{"compound": "ordered Hg0.4Cd0.4Zn0.2Te (001)", "space_group": "I-4m2", "system": "outermost layer half a plane of Hg, subsurface Te and Hg, from the bulk band edges", "method": "r2SCAN+rVV10", "EA [eV]": 4.53}
{"compound": "C7H3NO4Pb", "space_group": "P21/c", "system": "(10-1) surface, ending in H (out of OH2) over O (out of CO), CH, C, O, half a plane of Pb2C4, O, C (out of CO), C, OH (out of OH2) and N, from the bulk band edges", "method": "r2SCAN+rVV10", "EA [eV]": 3.12}
{"compound": "MoSeS", "space_group": "P-3m1", "system": "(0001) surface, ending in Se over Mo, from the bulk band edges", "method": "r2SCAN+rVV10", "EA [eV]": 3.96}
{"compound": "ZnIn2TeSe3", "space_group": "P1", "system": "(001) surface, ending in half a plane of In over 2 Se, from the bulk band edges", "method": "r2SCAN+rVV10", "EA [eV]": 4.55}
{"compound": "Zr6O11 (011)", "space_group": "Pmm2", "system": "outermost layer O, subsurface O, 2 Zr, O, O, O, O, 2 Zr, O, O, O and O, from the bulk band edges", "method": "DFT-r2SCAN", "EA [eV]": 2.36}
{"compound": "GaCu2BSe4 (101)", "space_group": "I-4", "system": "outermost layer Cu, subsurface Se, from the bulk band edges", "method": "DFT-HSE06", "EA [eV]": 3.40}
{"compound": "Cu3VTe2Se2", "space_group": "Cmm2", "system": "(021) surface, ending in V over Se, from the bulk band edges", "method": "DFT-r2SCAN", "EA [eV]": 3.63}
{"compound": "InLaBa2Se4 (001)", "space_group": "P2/m", "system": "outermost layer half a plane of BaIn, subsurface 2 Se, from the bulk band edges", "method": "r2SCAN+rVV10", "EA [eV]": 2.37}